According to rMS-RPBEl, Fe substituting for Mo (site 1 of 2) in delta-MoN in P63mc (1 in 16) has a density of states within about 0.4 eV of the Fermi level of 0.395 states/eV per atom, a spin polarisation near the Fermi level of -0.57 %, a net spin moment of the cell of 2.024 μB and a largest spin moment on one atom of 2.767 μB.
At the r2SCAN level, a substitutional P impurity at the C site in Mn3SnC in #221 (1 in 8) (remark: doubtful) shows a net spin moment of the cell of 88.01 μB.